With ωB97M-V/SMD//B3LYP-D4, we obtain for the Ga–O bond-breaking reaction between the Ga silicate model cluster [Ga(OH)3-OSi(OH)3]⁻ and HF2⁻ in aqueous medium (explicit solvation by 3 further H2O, 1 mol dm⁻³ etchant, mechanism in which the metal first coordinates the new ligand) (remark: this method missed its lab check; continuum solvation is poor at so high a charge; includes the metal's uptake of water; the metal may hold too few waters; forms with a further bridge, which can be much lower, were left out) a ΔE_el(separated reactants → product complex) of -69.4 kJ mol⁻¹.
Calculations on the loss of one N(CH3)2 ligand from Al(N(CH3)2)2(Cp)* to give Al(N(CH3)2)(Cp)* and N(CH3)2* on the Al/Rh termination of RhAl(110) with rev-vdW-DF2 (remark: this method missed its lab check) yield a forward activation barrier from the adsorbed reactant of 0.86 eV and an E_TS relative to the gas-phase reactant of -2.05 eV.